trigonal LaZn₂Sb₂ (P-3m1); r2SCAN+rVV10; ρλ figure of merit along the worst transport axis 143 ×10⁻¹⁶ Ω m²
orthorhombic IrInSn₂ (Cmcm); DFT-r2SCAN (remark: metallic, and in good metals electrons carry most of the heat); bulk-to-shear modulus ratio 2.49; longitudinal elastic wave velocity (vl) 3.92 km s⁻¹; shear sound velocity 2.00 km s⁻¹; mean sound speed 2.25 km s⁻¹; Debye temperature θD 240 K; glass limit of κ_lat 0.57 W/(m K)
tetragonal Sc₄Co₃In (P4/mmm); DFT-r2SCAN; V/N 17 A^3/atom
cubic SrCaMgIn (F-43m); DFT-r2SCAN; Drude plasma energy ħΩ_p 4.39 eV; √⟨v_F²⟩ 6.70 ×10⁵ m/s; ρλ 17.5 ×10⁻¹⁶ Ω m²
Hf3Pd12Cu (P4/mmm); DFT-r2SCAN; density of states at the Fermi energy 0.39 per eV per atom
C10H16O2 (Cc); r2SCAN+rVV10; average Bader charge of C 0.16 e; average Bader charge of H 0.05 e; average Bader charge of O -1.21 e
hexagonal LaIr₆Si₄ (P-6m2); DFT-r2SCAN; compression modulus 251 GPa
trigonal NaSrBiCl₆ (P-31c); r2SCAN+rVV10 shifted to the HSE06 gap; n(0) 1.83; high-frequency relative permittivity 3.37; real part of the complex refractive index at 589 nm 1.88; long-wavelength birefringence 0.037; birefringence Δn at 589 nm 0.039; reciprocal dispersive power 24